Calculated properties

Crystal, Space group, System, Theory, Result
WSi₂, I4/mmm, "hydrogen atoms inserted at random interstitial positions, N_defects/N_sites = 12.2/100", GGA-PBEsol, smallest nearest-neighbour separation between hydrogen atoms 2.10 angstrom; minimum H–W nearest-neighbor distance 1.83 angstrom; minimum H–Si nearest-neighbor distance 1.68 angstrom; smallest nearest-neighbour separation between tungsten atoms 3.16 angstrom; minimum W–Si nearest-neighbor distance 2.49 angstrom; smallest nearest-neighbour separation between silicon atoms 2.44 angstrom
Ti, P6₃/mmc, "hydrogen atoms inserted at random interstitial positions, N_defects/N_sites = 6.2/100", GGA-PBEsol, smallest nearest-neighbour separation between hydrogen atoms 2.30 angstrom; minimum H–Ti nearest-neighbor distance 2.01 angstrom; smallest nearest-neighbour separation between titanium atoms 2.77 angstrom